cubic ordered Ge₀.₂₅Si₀.₇₅Te (Pm3̄m, cubic); r2SCAN+rVV10; mean atomic volume 24.5 A^3/atom
orthorhombic palladium indium antimonide (Pd₄InSb) (Pnma, orthorhombic); r²SCAN; mean atomic volume 17.2 A^3/atom
tetragonal strontium zirconium oxide (Sr₃ZrO₅) (I4/mcm, tetragonal); r2SCAN+rVV10; mean atomic volume 15.9 A^3/atom
cubic Sc-Hf-Ag compound Sc₃₁HfAg₃₂ (Im3̄m, cubic); r²SCAN; mean atomic volume 19.9 A^3/atom